First-principles data

Crystal; Case; Method; Remark; Result
clean (10-10) surface of β-Si3N4; "O atom (in C2H3O2; bonded to C, and to Si of the surface; one of 2 alike) of reacted acetic acid (split into C2H3O2 (on Si) and H (on N)), adsorbate coverage of 0.76 per nm²"; PBEsol ΔSCF on r2SCAN+rVV10 geometries; "its lab check passed, but had no case like this; other products may be lower; less sure, as electrons probably drifted into a level that the hole pulls down"; O 1s BE (vs. E_vac of the adsorbate-free surface, one-point calibration to experiment) 540.26 eV
monoclinic HfO2; substitutional Ba impurity at the Hf site adjacent to a substitutional F impurity at the O site (Ba_{Hf}–F_{O}), oxygen site having 3 hafnium neighbours, mean distance 2.08 Å, excess of spin-up over spin-down worth 1 μB at charge +2 and 0 μB at charge +1; r²SCAN; one charge would lose its carrier to a band; "configuration coordinate displacement ΔQ for the +2/+1 transition 3.19 amu^½ Å; ΔR_max between charge states +2 and +1 0.18 Å"